Computed values

DFT (r2SCAN) predicts that the (10-10) surface of Au<sub>3</sub>Bi<sub>5</sub>Sb (P31m, trigonal) (5.9-Å-thick slab) has a calculated band gap of 0.00 eV.
hybrid DFT (HSE06) gives the (10-10) surface of YNi4Ga2Al (R-3m) (5.8 Å film) a calculated band gap of 0.00 eV.
hybrid DFT (HSE06) predicts that the (100) surface of VCoNi<sub>2</sub>Si<sub>5</sub> (Imm2, orthorhombic) (7.6-Å-thick slab) has a calculated band gap of 0.00 eV.
hybrid DFT (HSE06) predicts that a thin (10-10)-oriented layer of GdPdSb (approximately 8 Å thick, with Au on the outermost Pd sites) has a calculated band gap of 0.00 eV.
hybrid DFT (HSE06) predicts that the (010) surface of La<sub>6</sub>NO<sub>5</sub> (C2/m, monoclinic) (16.3-Å-thick slab) has a calculated band gap of 0.00 eV.
hybrid DFT (HSE06) predicts that the (111) surface of Tl<sub>2</sub>ReCl<sub>6</sub> (Fm-3m, cubic) (16.9-Å-thick slab) (remark: not the ground state) has a calculated band gap of 2.68 eV.
hybrid DFT (HSE06) predicts that Re<sub>2</sub>WNi<sub>12</sub> (I4/m, tetragonal) has a calculated band gap of 0.00 eV.
PBEsol+DMFT gives Cr2Fe (Fmmm) a calculated band gap of 0.00 eV.
BEEF-vdW gives the (100) surface of Ir2CoNi (I-4m2) (7.2 Å film) a calculated band gap of 0.00 eV.
DD-r2SCANH gives ordered Na<sub>0.125</sub>Li<sub>0.875</sub>O (Imm2, orthorhombic) a calculated band gap of 7.85 eV.
WC predicts that AgCu<sub>2</sub> (I4/mmm, tetragonal) has a calculated band gap of 0.00 eV.
HSEsol+SOC gives the (010) surface of TiIn<sub>2</sub> (Cmmm, orthorhombic) (13.1-Å-thick slab) a calculated band gap of 0.00 eV.
DFT (PBEsol) predicts that Ti<sub>3</sub>IrCo<sub>2</sub> (P-3m1, trigonal) has a calculated band gap of 0.00 eV.
hybrid DFT (HSE06) predicts that the (100) surface of AgZnVO<sub>4</sub> (I-4, tetragonal) (10.1-Å-thick slab) has a calculated band gap of 3.85 eV.
hybrid DFT (HSE06) predicts that the (001) surface of Mg4YPt2 (P42/mnm) (6.7 Å film) has a calculated band gap of 0.00 eV.
hybrid DFT (HSE06) gives the (001) surface of HgCd<sub>2</sub> (I4/mmm, tetragonal) (17.3-Å-thick slab) a calculated band gap of 0.00 eV.
hybrid DFT (HSE06) predicts that the (10-10) surface of Sc3Pd2Al3Si (P-62m) (12.2 Å film) has a calculated band gap of 0.00 eV.
hybrid DFT (HSE06) predicts that a thin (101)-oriented layer of Ag<sub>2</sub>In (approx. thickness: 8 Å, orientation: {610} (parent cubic basis), substitution: Sn for outermost In) has a calculated band gap of 0.00 eV.
DFT (r2SCAN) gives the (110) surface of BaPdCuGa2 (P4/nmm) (4.4 Å film) a calculated band gap of 0.00 eV.
DFT (r2SCAN) predicts that AlInCu (Ima2, orthorhombic) has a calculated band gap of 0.00 eV.
DFT (PBEsol) gives a (0001) film of RuIr2Co2 (about 10 Å thick (on the ordered crystal's own axes)) a calculated band gap of 0.00 eV.
DFT (PBEsol) gives the (111) surface of RhSn<sub>2</sub> (Fm-3m, cubic) (10.9-Å-thick slab) a calculated band gap of 0.00 eV. When bulk RhSn2 (C16, I4/mcm) is measured, the band gap is 0 eV (a metal, no gap).
hybrid DFT (HSE06) gives ordered In<sub>0.5</sub>Ga<sub>2.5</sub>AlNP<sub>3</sub> (Cm, monoclinic) a calculated band gap of 0.00 eV.
OFR2 gives AgCuTeO (P4/nmm, tetragonal) a calculated band gap of 0.00 eV.
DFT (r2SCAN) gives a (100) slab of CaTaNO2 (I4/mcm) (5.4 Å slab) a calculated band gap of 2.81 eV. Experimentally, bulk CaTaNO2 (perovskite, Pnma) has an optical gap of 2.4 eV (powder, from absorption onset wavelength, diffuse reflectance).
TM gives Ta<sub>5</sub>Pd (P4/mmm, tetragonal) a calculated band gap of 0.00 eV.
hybrid DFT (HSE06) gives the (101) surface of La<sub>3</sub>Ag<sub>2</sub>Zn (P4/mmm, tetragonal) (10.6-Å-thick slab) a calculated band gap of 0.00 eV.
hybrid DFT (HSE06) gives the (11-20) surface of Nb<sub>2</sub>WTiC<sub>4</sub> (R3m, rhombohedral) (7.7-Å-thick slab) a calculated band gap of 0.00 eV.
DFT (r2SCAN) predicts that Ti4Fe5Al (P4/mmm) has a calculated band gap of 0.00 eV.
DFT (r2SCAN) gives the (100) surface of Ca<sub>3</sub>Rh (Pnma, orthorhombic) (7.6-Å-thick slab) a calculated band gap of 0.00 eV.
DFT (PBEsol) gives Ca2Cr3O8 (C2/m) a calculated band gap of 0.00 eV.
hybrid DFT (HSE06) gives the (10-11) surface of SrMn<sub>2</sub>F<sub>6</sub> (P-31m, trigonal) (10.5-Å-thick slab) a calculated band gap of 4.47 eV.